Formula	Space group	Theory	Remark	ΔE$_{mix}$ vs. Pm$\bar{3}$m CsSnI$_3$ and Pm$\bar{3}$m RbSnI$_3$ [meV/atom]
CsRb2Sn3I9	P-3m1	PET-OMAD-S (machine-learned potential)	doubtful: the cell and its end members may not have kept one structure	-1.809
Cs2RbSn3I9	P-3m1	PBEsol0	doubtful: it includes the strain energy of another functional's geometry	-0.058